## ordered GeS0.5Se0.5Te (P3m1, No. 156)
r2SCAN+D3(BJ) results
cell volume per atom: 24.5 Å3/atom